First-principles data

Compound & Symmetry & System & Method & Result & experiment \\
\hline
monoclinic TaPtSe$_{4}$ & P2/m, monoclinic & - & r2SCAN+D3(BJ) & density 8.439 g/cm³; mean distance to the nearest neighbour 2.547 Å; lattice constant a 5.956 Å; lattice constant b 3.643 Å; lattice constant c 6.275 Å; β of the conventional cell 90.23 ° & - \\
hexagonal LuAsSe$_{2}$Te$_{2}$ & P-6m2, hexagonal & - & PBE+D3(BJ) & density 7.047 g/cm³; mean distance to the nearest neighbour 2.840 Å; lattice constant a 3.881 Å; lattice constant c 11.98 Å; mean distance from the Lu site to its 6 nearest neighbours 2.768 Å & - \\
rhombohedral Sc$_{4}$In$_{3}$N$_{7}$ & R-3m, rhombohedral & R-3m site ordering, fraction of unlike pairs = 43% & GGA-PBE & density 6.062 g/cm³; mean distance to the nearest neighbour 2.282 Å; lattice constant a 3.272 Å; lattice constant c 55.15 Å & - \\
AsSbSe2Te & R3m & - & PBE+D3(BJ) & density 6.233 g/cm³; mean distance to the nearest neighbour 2.780 Å; lattice constant a 3.988 Å; mean distance from the As site to its 3 nearest neighbours 2.674 Å & - \\
rhombohedral KRbCd$_{2}$O$_{3}$ & R-3m, rhombohedral & - & GGA-PBE & density 3.151 g/cm³; mean distance to the nearest neighbour 2.438 Å; lattice constant a 6.905 Å; lattice constant c 15.22 Å; mean distance from the Cd site to its 3 nearest neighbours 2.090 Å & - \\
Ga2TeSe & P3m1 & - & r2SCAN+D3(BJ) & density 5.244 g/cm³; mean distance to the nearest neighbour 2.495 Å; lattice constant a 3.921 Å; lattice constant c 16.46 Å; mean distance from the Ga site to its 4 nearest neighbours 2.530 Å & - \\
alpha-Ca$_{2}$SiO$_{4}$ & P-3m1, trigonal & - & GGA-PBEsol & density 3.169 g/cm³; mean distance to the nearest neighbour 1.801 Å; lattice constant a 5.557 Å; lattice constant c 6.749 Å; shortest distance from Ca to another atom 2.074 Å & density 2.96 g/cm³ (α, 1773 K, X-ray powder diffraction), a = 5.527 Å (α, 1773 K, X-ray powder diffraction) \\
TaNb3O8 & P2/m & - & PBE+D3(BJ) & density 6.696 g/cm³; mean distance to the nearest neighbour 2.040 Å; lattice constant a 5.451 Å; lattice constant b 2.979 Å; lattice constant c 9.208 Å; β of the conventional cell 102.9 ° & - \\